r2SCAN meta-GGA run on ScCoNi2Ga4 (space group R-3m) finished: colour CIELAB (L*) = 75, colour CIELAB (a*) = 1, colour CIELAB (b*) = 3, colour CIELAB (C*) = 3
r2SCAN meta-GGA run on Y2Pd4CuP3 (space group P-4m2, no. 115) finished: colour CIELAB (L*) = 73, colour CIELAB (a*) = 3, colour CIELAB (b*) = 5, colour CIELAB (C*) = 6
r2SCAN+rVV10 run on C8H24As6BiN2RbS12 (space group R-3, no. 148) finished: bulk modulus = 16 GPa
r2SCAN meta-GGA run on ZnZrNb2O8 (space group P2, no. 3) finished: r2SCAN gap without the coupling = 3.77 eV
r2SCAN meta-GGA run on EuCu5Al7 (space group Imm2, no. 44) finished: calculated band gap = 0.00 eV
HSE06 hybrid DFT run on CuZn(SO4)2 (space group C2/m, no. 12) finished: calculated least direct gap = 3.56 eV
r2SCAN meta-GGA run on Zr4Rh3Ir (space group I4/mmm) finished: mean Bader basin volume (Zr) = 13.3 Å³, mean Bader basin volume (Rh) = 21.4 Å³, mean Bader basin volume (Ir) = 24.6 Å³
r2SCAN meta-GGA run on Cr5Te6Se2 (space group C2/m) finished: states at the Fermi level = 0.30 per eV per atom